Ga2Al2P3Sb (space group R3m, no. 160) was studied in HLE17, where its harmonic mean of the directional hole effective masses equals 0.302 m_e.
Li6Au2IBr3 (space group C2, no. 5) was studied in DFT-PBEsol, where its harmonic mean of the directional hole effective masses equals 0.658 m_e.